Ni (Fm-3m, no. 225) by DFT (PBEsol) → net moment 0.6 μB per atom [expt.: saturation moment per atom 0.604 μB (fcc)]
NaBiSe2 (P4/mmm) by DFT (PBEsol) → calculated band gap 0.0 eV
AlVGe2 (R3m), at 5 GPa by DFT-LDA (remark: doubtful) → density of states within about 0.2 eV of the Fermi level 0.662 states/eV per atom
La3Si2 (P4/mbm, no. 127) by SCAN → volume 28 Å³ per atom
ordered Sc0.8Al0.2N (Immm, no. 71), (001) in-plane biaxial strain of +3% by mBJ → calculated smallest direct gap 1.733 eV
HfZrCN (P4/mmm) by DFT (PBEsol) → energy of formation -1.5 eV per atom
Sr2ZrHfO6 (P4mm) by MACE-MPA-0 (machine-learned potential) → volume 15 Å³ per atom
Cu2PbGeS4 (I-4, no. 82), (001) in-plane biaxial strain of +1.2% by DFT (r2SCAN) (remark: doubtful) → mean electron mass 0.50 electron masses
Ti3AuC (Pm-3m, no. 221), at the lattice parameters of Ti3TlC by DFT (PBEsol) → lowest optical phonon at the zone centre (negative if imaginary) 110.7 cm⁻¹
B2AlSb3 (Imm2) by HSE06@PBE → calculated band gap 0.8 eV
GaB3N2P2 (Pmm2, no. 25), at p = 4 GPa by hybrid DFT (HSE06) → calculated smallest direct gap 1.716 eV
Ga4Sb3As (Cm), -1% biaxial strain in the (001) plane by DFT (PBE) → volume 28 Å³ per atom
CdHg5Te6 (P31m), +1.5% shear strain between [1-100] and [0001] by MACE-MPA-0 (machine-learned potential) → energy relative to the unstrained cell 0.289 meV/atom, shear stress 0.167 GPa
MoReS2Te2 (P-6m2, no. 187) by r²SCAN+rVV10 → density of states within about 0.2 eV of the Fermi level 0.277 states/eV per atom
TaSeTe (P3m1) by PBE+D3(BJ) → density 9.249 g/cm³, mean distance to the nearest neighbour 2.675 Å, lattice constant a 3.524 Å, lattice constant c 25.87 Å, mean distance from the Ta site to its 6 nearest neighbours 2.692 Å
Ga3Al3Bi2N4 (Cm, no. 8) by PET-OMat-S (machine-learned potential) → shear modulus (Hill average) 47.63 GPa, Young's modulus (Hill average) 121.4 GPa, Poisson's ratio (Hill average) 0.275, longitudinal speed of sound in a polycrystal 4.845 km/s, transverse speed of sound in a polycrystal 2.701 km/s, elastic Debye temperature 353.9 K